First-principles data

* Sn3PbO4, two-dimensional structure: optB86b-vdW (remark: doubtful) ionization potential 5.6 eV
* WSeTe, two-dimensional structure, isotropic in-plane strain of +1.2%: HSE06@PBE ionization potential 5.0 eV
* ordered Cd0.75Zn0.25F2, two-dimensional structure: DFT-LDA ionization potential 8.8 eV
* In6TeS5, sheet, +1.5% uniaxial strain along a shortest lattice vector: DFT (PBEsol) (remark: doubtful) ionization potential 6.3 eV
* Bi2S3, two-dimensional structure, isotropic in-plane strain of -1%: DFT (r2SCAN) ionization potential 6.6 eV
* GaS, two-dimensional structure, using the GaSe cell parameters: PBE+D3 ionization potential 6.1 eV
* ordered AlSe0.5S0.5, two-dimensional structure, isotropic in-plane strain of +6%: hybrid DFT (HSE06) ionization potential 6.3 eV
* ZrSe2, sheet: rev-vdW-DF2 ionization potential 5.6 eV
* ZnTe, sheet: DFT (PBE) ionization potential 5.2 eV
* MoSSe, two-dimensional structure, isotropic in-plane strain of -2%: DFT (PBEsol) (remark: doubtful) ionization potential 5.2 eV
* ordered In0.5Ga0.5Se, two-dimensional structure: revTPSS (remark: doubtful) ionization potential 6.1 eV
* ordered GaTe0.5Se0.25S0.25, two-dimensional structure, uniaxial ε = +2% along the shortest lattice translation: DFT (PBE) (remark: doubtful) ionization potential 5.6 eV
* ZrSe3, sheet: DFT (PBEsol) ionization potential 5.2 eV
* BiSbTe3, two-dimensional structure, isotropic in-plane strain of +0.75%: rSCAN ionization potential 5.4 eV
* B3P2N, two-dimensional structure: HSE06@PBE ionization potential 4.6 eV
* BiSbSeTe2, two-dimensional structure: RPBE+D3 (remark: doubtful) ionization potential 5.1 eV
* YCl3, sheet: DFT (PBEsol) ionization potential 8.3 eV
* PbBr2, two-dimensional structure: DFT (r2SCAN) ionization potential 7.3 eV
* PtTe2, sheet: optB88-vdW ionization potential 4.8 eV
* WSSe, two-dimensional structure, isotropic in-plane strain of +1.2%: DFT (PBEsol) (remark: doubtful) ionization potential 5.8 eV
* HfSSe, two-dimensional structure: HSE03 ionization potential 6.1 eV
* MnI2, two-dimensional structure, uniaxial ε = +2% along the shortest lattice translation: DFT (PBEsol) ionization potential 5.5 eV
* InSe, two-dimensional structure: LAK ionization potential 6.3 eV
* PbZnSe2, two-dimensional structure, isotropic in-plane strain of +4.5%: DFT-LDA (remark: doubtful) ionization potential 6.3 eV